r²SCAN+U gives Ba2Mn(OH)6 in P21/c a b-axis hole mass mh,b of 12 m_0 and a hole effective mass at 2 degrees from the direction perpendicular to the ab plane of 30 m_0. r²SCAN+rVV10 gives ZrSCl3 in P2/c a first-neighbor distance r(S–S) of 2.06 Å and a shortest Zr–Cl bond length of 2.34 Å. r2SCAN predicts that KTb2CuS4 in #63 has an effective hole mass parallel to a of 0.45 m_0, a hole effective mass along c of 1.5 m_0 and a b-axis hole mass mh,b of 5.2 m_0. r2SCAN predicts that Mg3ZrNi8 in #160 has a Zr-4d N(EF) per eV per Zr atom of 0.38 and a Ni-3d N(EF) per eV per Ni atom of 0.86.